Computed values

When a film with its surfaces parallel to the (001) planes of CaGe (about 8 Å thick, with Gd for the outermost Ca) is calculated with r2SCAN, the work function is 3.18 eV.